First-principles data

## Sb6SSe2Te6 (Cm)
r2SCAN+D3(BJ) results
length of lattice vector a: 7.242 Å
lattice parameter b: 12.55 Å
unit cell dimension c: 10.29 Å

## ZrTiSe3Te (Pm), neutral selenium vacancy (VSe) (site 2 of 3), 24-atom supercell
PBE+D3(BJ) results
average outward movement of the atoms coordinating the defect site: 0.330 Å
largest displacement magnitude among host-lattice atoms: 0.352 Å

## silver sodium titanium oxide (AgNaTiO3) (C2/c)
SevenNet-0 (machine-learned potential) results
maximum phonon frequency at Γ (simulation cell): 704.3 cm-1

## La-Co-In compound La2CoIn8 (P4/mmm), lead replacing indium (PbIn) (site 3 of 3), 6.25% Pb-doped
r²SCAN results
length of lattice vector a: 4.689 Å
unit cell dimension c: 12.47 Å
mean dopant–neighbour distance over the 12 closest atoms: 3.370 Å
relative change in volume per atom: 0.675 %